At the HSE level, Ca$_2$Al$_2$O$_5$ in #69 shows a calculated widest gap near the Fermi level of 5.187 eV and a calculated gap between filled and empty levels of 5.187 eV. According to HSE, the point defect Al$_{\mathrm{Ta}}$ in ferroelectric LiTaO$_3$ (1 in 8) has a calculated widest gap near the Fermi level of 2.772 eV, a calculated gap between filled and empty levels of 1.623 eV, a net spin moment of the cell of 2 μB and a largest spin moment on one atom of 0.531 μB. Experiment gives undoped LiTaO3 (R3c) a band gap of 4.7 eV. At the RS-DDH level, H$_2$MnAsO$_5$ in #15 (remark: not the ground state) shows a calculated widest gap near the Fermi level of 4.071 eV, a calculated gap between filled and empty levels of 4.071 eV and a largest spin moment on one atom of 3.484 μB. According to LAK, the point defect Te$_{\mathrm{Ge}}$ in rutile GeO$_2$ in #136 (25% Te) has a calculated widest gap near the Fermi level of 0.653 eV and a calculated gap between filled and empty levels of 0.653 eV. Experiment gives undoped GeO2 (rutile, P42/mnm) a band gap of 4.68 eV. At the HSE level, the point defect P$_{\mathrm{Sn}}$ in SnSb$_2$Te$_4$ in #166 (1 in 4) shows a calculated widest gap near the Fermi level of 0.319 eV and a calculated gap between filled and empty levels of 0.000 eV. At the r2SCAN+D4 level, K$_2$Cu$_3$Se$_4$O$_{12}$ in #2 shows a calculated widest gap near the Fermi level of 2.086 eV and a calculated gap between filled and empty levels of 0.962 eV. According to r2SCAN+rVV10, the point defect Ga$_{\mathrm{Si}}$ (site 1 of 3) in GeSi$_6$ in #141 (1.67% Ga) has a calculated widest gap near the Fermi level of 0.561 eV and a calculated gap between filled and empty levels of 0.000 eV. At the HSE level, Nb substituting for Y in YVO4 in C2/c (1 in 4) (remark: doubtful) shows a calculated widest gap near the Fermi level of 2.009 eV. Measurements on undoped YVO4 (I41/amd) find a band gap of 3.5 eV (host of activated phosphor). At the r²SCAN level, Be substituting for Ge in α-GeTe in R3m (1 in 16) shows a calculated widest gap near the Fermi level of 0.644 eV and a calculated gap between filled and empty levels of 0.644 eV. In experiments on undoped GeTe (R3m), the optical gap is 0.5 eV. At the r2SCAN+D3(BJ) level, the point defect La$_{\mathrm{Sr}}$ in SrPt$_4$P$_6$ in #15 (1 in 4) shows a calculated widest gap near the Fermi level of 0.484 eV and a calculated gap between filled and empty levels of 0.000 eV. At the HSE level, BaHfS3 in Cmcm shows a calculated widest gap near the Fermi level of 1.281 eV and a calculated gap between filled and empty levels of 1.281 eV. According to M06, the neutral point defect Hg$_{\mathrm{Te}}$ (site 6 of 6) in CdHg$_5$Te$_6$ in #1 (24-atom cell) has a calculated widest gap near the Fermi level of 0.786 eV and a calculated gap between filled and empty levels of 0.786 eV. According to r2SCANh, O substituting for S in Cu3NbS2Te2 in Cmm2 (1 in 8) has a calculated widest gap near the Fermi level of 1.738 eV and a calculated gap between filled and empty levels of 1.738 eV. According to r²SCAN, the neutral point defect Va$_{\mathrm{P}}$ (next to 1 Al, 2 Ga and 1 In) in ordered In$_{0.5}$Ga$_{0.25}$Al$_{0.25}$P in #7 (32-atom cell) has a calculated widest gap near the Fermi level of 0.430 eV and a calculated gap between filled and empty levels of 0.068 eV. In the lab, undoped In0.5Ga0.25Al0.25P (alloy, F-43m) shows a band gap of 2.25 eV (disordered alloy, at direct-indirect crossover composition). At the DD-r2SCANH level, the point defect In$_{\mathrm{W}}$ in SrWO$_4$ in #15 (1 in 4) shows a calculated widest gap near the Fermi level of 2.396 eV, a calculated gap between filled and empty levels of 1.590 eV, a net spin moment of the cell of 3 μB and a largest spin moment on one atom of 0.869 μB. At the HSE level, the point defect P$_{\mathrm{S}}$ in CaAg$_2$SnS$_4$ in #121 (1 in 16) (remark: doubtful: a missing or small moment may come from starting with too little spin, or none) shows a calculated widest gap near the Fermi level of 1.467 eV and a calculated gap between filled and empty levels of 0.000 eV.